Calculated properties

HfN (space group Fm-3m)
functional: r2SCAN meta-GGA
remark: not checked against measurements
bulk ballistic conductance per area at 300 K (along [1-21]): 1.16 ×10¹⁵ S/m²

Zn2SnO4 (space group P4122), P on Sn's site
functional: r2SCAN with HSE06 band edges
remark: this method missed its lab check
highest stable charge: 1 e
lowest stable charge: 0.00 e

amorphous InGaZnO4 with 6.9 OH per nm², band of the Ga-O stretch of O bonded to Ga, In and Zn (mixed with the Zn-O stretch of O bonded to two Ga and two Zn; one mode per cell) at the reacting site before the step O-H* + O-ZnEt* → (O)2Zn* + C2H6 (earlier: ZnEt2 binds at O-H and loses Et as C2H6), 1.2 nm² cell
functional: DFT (PBEsol)
remark: not checked against measurements; one small patch, and a learned potential made the glass; less sure, as it couples to atoms that were held
infrared intensity (per cell, field normal to the surface): 12 km/mol

α-quartz SiO2(0001) with a surface F density of 9.7 nm⁻², etch step (*O)SiF3 + H(g) → *O• + SiHF3(g) (H• breaking the last Si-O back bond, from the Si side; once the site has reacted with 1 HF), lateral cell size: 1.44 nm²
functional: transition-state theory on HSE06-D3(BJ)//r2SCAN+rVV10 with a ωB97M-V cluster correction
remark: r2SCAN+rVV10 missed its lab check on barriers; a lower path may exist; its electronic state is in doubt; semilocal DFT tends to lower or remove radicals' barriers
log10 of the rate of crossing the barrier in s⁻¹ (from the gas at 1 Torr, per free site, 25 °C): -40.5
log10 of the rate of crossing the barrier in s⁻¹ (from the gas at 1 Torr, per free site, 250 °C): -20.9
log10 of the rate of crossing the barrier in s⁻¹ (from the gas at 1 Torr, per free site, 600 °C): -10.5

ZrO2(-111) (monoclinic, hydroxylated, bridging OH at 4.5 nm⁻²), C atom (bonded to 3 H and In; 3.5 Å above the adsorbate-free surface's top heavy atom) of intact adsorbed InMe3, coverage = 0.75/nm2
functional: r2SCAN ΔSCF on r2SCAN+rVV10 geometries
remark: not checked against measurements; a bond of the surface opens
core-level C 1s binding-energy shift (relative to C bonded to 3 H and In in gaseous InMe3): -1.47 eV
initial-state part of the C 1s shift (relative to C bonded to 3 H and In in gaseous InMe3): -0.57 eV
final-state (screening) part of the C 1s shift (relative to C bonded to 3 H and In in gaseous InMe3): -0.90 eV

periclase (MgO), Pt replacing Mg (Pt_Mg), total spin moment of 2 μB in the 0 charge state and 1 μB in the -1 charge state
functional: HISS
mass-weighted displacement ΔQ between the charge states (0/-1): 1.95 amu^½ Å
largest displacement of an atom between the charge states (0/-1): 0.23 Å

[Hf(OH)6]²⁻(aq) + C7H6O3(aq) ⇌ [Hf(C7H4O3)(OH)4]²⁻(aq) + 2 H2O, ligand, in any protonation state: salicylate
functional: PBE0-D3(BJ)/SMD//B3LYP-D4 with no outer waters
remark: not checked against measurements, and ωB97M-V/SMD's mean absolute error on binding constants is 9.3 log units
log10 of the equilibrium constant at 25 °C: 15.8

Ge–O bond-breaking reaction between OH⁻ and GeF3-OSi(OH)3 (germanium silicate in the cluster approximation) under aqueous conditions, microsolvated by 3 extra waters, 1 mol/L etchant, associative route, not the most favorable path found
functional: ωB97M-V/SMD//B3LYP-D4
remark: this method missed its lab check; rough, as a constrained structure stands in for a saddle
Gibbs energy barrier at 25 °C (largest rise from the reactants or any minimum reached first): 39.6 kJ/mol

rutile TiO2, Co replacing Ti (Co_Ti), charge -1, spin 2, about D2h symmetry, nucleus: Ti with 6 O at 1.94 to 1.99 Å, 3.55 Å from the atom with the most spin, mean of 4 alike
functional: PBEsol on HSE06 geometries
remark: not checked against measurements; the ground state is unsure
quadrupole coupling eQVzz/h of ⁴⁷Ti: -17.1 MHz

clean Pt(111), ordered monolayer of the carboxylic acid C11H5F17O2 (R-COOH → RCOO* + ½ H2, R = 1H,1H,2H,2H-perfluorodecyl)
functional: r2SCAN+rVV10 on rev-vdW-DF2 geometries
remark: not checked against measurements; a small difference, which magnifies errors
reaction energy per added molecule (on going from 2.50 to 3.00 per nm², negative if favourable): -2.2 eV
reaction energy per added molecule (on going from 3.00 to 3.75 per nm², negative if favourable): -1.2 eV

CuCl(110) surface, reaction Cu* + Cl* + 2 PMe3(g) → Cu vacancy + CuCl(PMe3)2(g) at a top Cu atom (originally bonded to 3 Cl), in-plane supercell area: 1.60 nm2
functional: ωB97M-V//r2SCAN+rVV10
remark: not checked against measurements; the whole slab distorted, so it may not be the real surface
overall reaction energy per atom removed: -0.24 eV

HfZrO4 (space group Pc), C on O's site next to interstitial H, on the O site with 2 Hf + 1 Zr neighbours at a mean 2.11 Å, net spin 1 μB at charge 0 and 0 μB at charge -1, in a metastable form at charge -1
functional: HSE06 hybrid DFT
remark: one charge is never the lowest (negative U)
transition level above valence band (0/-1): 2.78 eV
transition level below conduction band (0/-1): 2.84 eV

(2×2)-O_fcc/Ir(111) at θ_O = 0.25, C atom (in C7H9; bonded to H and 2 C, and to Ir of the surface; one of 2 alike) of the adsorbed product of the step Ru(EtCp)2 → Ru(EtCp)* + EtCp*, coverage = 0.98/nm2
functional: r2SCAN on r2SCAN+rVV10 geometries
remark: the product may have lower forms
Bader charge of C (ground state): -0.07 e
Bader charge of C (with the core hole, counting its charge): -1.15 e
adsorbate's gain of Bader electrons with the core hole (which overstates the charge transfer): 0.88
range of the initial-state C 1s shifts over the like atoms (highest less lowest): 0.13 eV

a single Nb adatom on Ni(100)
functional: RPBE
distance to the nearest Ni atom (at the easiest hop's saddle): 2.17 Å
height above the clean surface's outermost atom (at the easiest hop's saddle): 1.49 Å
Bader charge (at the easiest hop's saddle): 0.84 e
magnitude of its Hirshfeld spin moment (at the easiest hop's saddle): 0.51 μB

clean InN(10-10), reaction CBr4(g) → CBr3* + Br* (dissociative adsorption; CBr3 goes to the In atom and Br to the N atom) at two bonded surface atoms (bare In and bare N), 1.61 nm² cell
functional: RPBE//r2SCAN+rVV10
remark: not checked against measurements
adsorption energy before reaction (negative if bound): -0.15 eV
reaction energy (from the separated reactants to the product): -0.57 eV

clean Si0.5Ge0.5(100)-p(2×2) surface with buckled dimers, one impact of a neutral 50 eV Ar atom, incidence at 55° to the normal, projectile path 1.65 Å from Ge at the surface top and 1.99 Å from Ge 1.5 Å under the surface top, 0 K slab, depths from the highest atom of the host, negative above it
functional: r2SCAN molecular dynamics
remark: one trajectory, not a mean
gain in potential energy (at 121.2 fs): 8.31 eV
gain in potential energy (at 162.3 fs): 9.32 eV
gain in potential energy (at 540.3 fs): 5.96 eV

the gas-phase ligand exchange HfH3I + BH3 → HfH4 + BH2I
functional: collision-limit rate theory on CCSD(T)//ωB97X-D3(BJ)
remark: not checked against measurements; no saddle was found, and the real rate may be far lower; the pair may be trapped as a complex
log10 of an upper bound on the rate constant in cm³ molecule⁻¹ s⁻¹ (100 °C, high-pressure limit): -28.4
log10 of an upper bound on the rate constant in cm³ molecule⁻¹ s⁻¹ (200 °C, high-pressure limit): -24.4
log10 of an upper bound on the rate constant in cm³ molecule⁻¹ s⁻¹ (300 °C, high-pressure limit): -21.8
log10 of an upper bound on the rate constant in cm³ molecule⁻¹ s⁻¹ (400 °C, high-pressure limit): -20.0

ordered Ga0.5Al0.5Sb (space group P-4m2), Ba replacing Ga (Ba_Ga), alloy with ordered site occupancies
functional: DD-RSH-CAM
remark: this charge state isn't settled
distance from the Ba atom to its nearest neighbour, Sb (charge +1): 3.15 Å
displacement of the Ba atom from the lattice site (charge +1): 1.29 Å

2H-MoTe2:Ru (P63/mmc, [Ru] = 5.4×10²⁰ cm⁻³, 4.17% of Mo sites), bulk, supercell with neutral dopants, fixed undoped r2SCAN+rVV10 lattice, Wyckoff site symmetry mm2, spin-orbit coupling omitted
functional: TASK on r2SCAN+rVV10 geometries
remark: not checked against measurements; another form is close in energy, and other methods may prefer it; other states lie between the host-like edges
calculated gap between the doped cell's filled and empty bands (at the sampled k-points): 0.473 eV

Na interstitial in a-GeS2, charge state +1, averaged over cells
functional: r2SCAN meta-GGA
remark: a learned potential made the glass
Bader charge of Na (at the transition state of migration): 0.89 e
net spin moment (at the transition state of migration): 0.0 μB
distance from Na to its nearest atom (at the transition state of migration): 2.68 Å
strain energy of the glass (at the transition state of migration): 0.06 eV

Si occupying an interstitial site under the Al-terminated (110) surface of gamma-TiAl, indices of the four-atom cell, 1.5 Si atoms/nm², most stable site 2.15 to 5 Å deep
functional: rev-vdW-DF2
remark: this method missed its lab check on pure metals; a whole plane shifted sideways, so it may depend on the slab's size; metastable, as a structure with a displaced host atom lies over 1 eV lower
absorption energy (Si taken from solid Si, negative if exothermic): 2.95 eV

MoBr4 + CH4 → MoH(CH3)Br4 (gas phase, oxidative addition)
functional: transition-state theory with Eckart tunneling on ωB97M-V//ωB97X-D3(BJ)
remark: this method missed its lab check on rates; needs a change of spin, so may be far slower; may be far slower at low pressure
log10 of the reaction probability per collision (100 °C, singlet path, high-pressure limit): -35.7
log10 of the reaction probability per collision (200 °C, singlet path, high-pressure limit): -28.9
log10 of the reaction probability per collision (300 °C, singlet path, high-pressure limit): -24.4
log10 of the reaction probability per collision (400 °C, singlet path, high-pressure limit): -21.3

benzene adsorbed on bare monoclinic HfO2(-111), molecularly adsorbed at 0.76 per nm²
functional: r2SCAN+rVV10
net Bader charge on the adsorbate: 0.05 e
vacuum level shift on adsorption: -0.46 eV

4H-SiC, complex formed by B replacing Si and Mg replacing Si (B_Si–Mg_Si), kk configuration on Si sites, total magnetic moment 3 μ_B for q = 0 and 2 μ_B for q = -1, metastable configuration for q = -1
functional: r2SCAN + one-dimensional multiphonon theory with HSE06 coupling
remark: the spin is unsure; from an extrapolated curve; near or past the s-wave limit, so it only shows fast capture; such values missed their lab check badly, and real capture can be far faster
direct multiphonon capture cross-section at 300 K (hole capture at charge -1): 4.6e-14 cm²